Computed values

Al2CdO4 in #74, fixed CdFe2O4 cell by DFT-r2SCAN -> elastic-constant Debye temperature T_D 581.2 K